Simulation summary

Formula & Functional & Remark & Activation barrier of the forward step, referenced to the local minimum just before the saddle point [eV] & E$_a$,rev from the local minimum directly following the TS [eV] \\
\hline
Al(C$_2$H$_5$)Cl dissociation into Al(C$_2$H$_5$) and Cl on RhAl(110) & non-spin-polarized r2SCAN+rVV10//rev-vdW-DF2 & the same calculation in rev-vdW-DF2 missed its lab check; these minima needn't be the lowest & 0.040 & 0.165 \\
CH$_3$CNCH$_3$ dissociation into CH$_3$NCCH$_2$ and H on Al$_3$Sc(111) & non-spin-polarized r2SCAN+rVV10//rev-vdW-DF2 in VASP & the same calculation in rev-vdW-DF2 missed its lab check; these minima needn't be the lowest & 0.883 & 0.772 \\